isolated Rh adatom at the B-type step (triangular microfacet) on Hf(0001) | PBEsol | distance to the nearest Hf atom (at the step's foot) 2.46 Å | magnitude of its Hirshfeld spin moment (at the step's foot) 0.00 μB